compound & symmetry & case & method & remark & result \\
\hline
Ba5Ga & P4/mmm & Sr substituting for Ba (site 2 of 3), 1 in 20 & r2SCAN & - & density of states within about 0.4 eV of the Fermi level 1.335 states/eV per atom \\
MnAg3S4 & I-42m & (100) surface, 8.4 Å film & HSE06 & - & density of states within about 0.2 eV of the Fermi level 0.257 states/eV per atom; spin polarisation near the Fermi level 98.82 %; largest spin moment on one atom 3.608 μB \\
Y$_4$Ir$_7$Ge$_6$ & Im-3m & Vac$_{\mathrm{Ir}}$[0] (4-fold site), 34-atom simulation cell, with respect to the elemental phases & PBEsol & - & formation energy 1.6 eV \\
Mg$_4$Sc$_3$Ag & P4/mmm & Cd$_{\mathrm{Sc}}$ (14-fold site), sublattice concentration 1/12 & MS-B86bl & doubtful: it includes the strain energy of another functional's geometry & substitution energy -0.2 eV \\
SiSn & P2/m & Si$_{\mathrm{Sn}}$[0] (next to 4 Sn), supercell of 24 atoms & vdW-DF2 & - & density of states within about 0.4 eV of the Fermi level 0.128 states/eV per atom \\
SnGe$_5$Se$_3$TeS$_2$ & Cm & - & PET-OMat-S (machine-learned potential) & - & formation energy -0.2 eV/atom \\
Sr$_4$IrO$_6$ & R-3c & - & AM05 & - & calculated widest gap near the Fermi level 2.193 eV; calculated gap between filled and empty levels 0.000 eV \\
Cd$_4$HgSSe$_4$ & Imm2 & Vac$_{\mathrm{Se}}$[0] (site 3 of 4), supercell of 30 atoms & r2SCAN & - & mean outward shift of the defect site's first shell of neighbours -0.322 Å; largest shift of a host atom 0.763 Å \\
WNi$_3$Zn$_2$ (110) & P4/mmm & film 3.8 angstroms in thickness & HSE12s & doubtful: it includes the strain energy of another functional's geometry & surface energy 2.0 J/m2 \\
AmCl$_3$ (0001) & P6$_3$/m & film 4.1 angstroms in thickness & PBEsol & doubtful & density of states within about 0.2 eV of the Fermi level 1.236 states/eV per atom; spin polarisation near the Fermi level 100 % \\
ZrTaAlC (10-10) & P6$_3$mc & film 5.5 angstroms in thickness & HSE06 & - & density of states within about 0.2 eV of the Fermi level 0.433 states/eV per atom \\
Fe13Sn2Ge & P4/mmm & - & PBEsol & - & calculated band gap 0.0 eV \\